Computed values

Compound	System	Functional	Remark	Overall barrier (without zero-point energy) [eV]
inward diffusion of B at the Si/Ti-terminated C54-TiSi2(131) surface	axes a < b < c, 1.4 B atoms/nm², from its most stable site on the surface to that up to 2.15 Å deep	BEEF-vdW on rescaled rev-vdW-DF2 geometries	not checked against measurements; a lower minimum on the outer side makes the barrier from there higher; the saddle leads to a state with a displaced host atom	0.44
outward diffusion of F at the Si-terminated TaSi2(10-12) surface	the most weakly bound atom of an adsorbed layer of 4.9 F atoms/nm² (5 per cell), with the others left on the surface, from its most stable site up to 2.15 Å deep to that on the surface	r2SCAN+rVV10 on rescaled rev-vdW-DF2 geometries	not checked against measurements; a host atom moved far off its site	0.34